{"compound": "In3GaP4", "space_group": "Cm", "method": "r2SCAN meta-GGA", "lattice constant a [Å]": 13.59, "b-axis lattice constant [Å]": 4.092, "length of lattice vector c [Å]": 7.103, "calculated density [g/cm3]": 4.595, "mean NN distance [Å]": 2.459, "angle between the a and c axes of the conventional cell [°]": 99.92}
{"compound": "CoFe4", "space_group": "#166", "system": "manganese replacing cobalt (Mn_Co), Mn doping level: 25%", "method": "DFT (PBE)", "remark": "doubtful", "electronic DOS in a window of about ±0.4 eV centered on the Fermi energy [states/eV per atom]": 0.832}
{"compound": "CoNi3Si8", "space_group": "#221", "system": "neutral vacant nickel site (Va_Ni), calculated in a cell of 24 atoms", "method": "DFT (PBEsol)", "electronic DOS in a window of about ±0.4 eV centered on the Fermi energy [states/eV per atom]": 0.271}
{"compound": "ordered CoGe0.5Si0.5 (001) surface", "space_group": "#4", "system": "13.7 Å thick", "method": "r2SCAN meta-GGA", "workfunction [eV]": 4.59}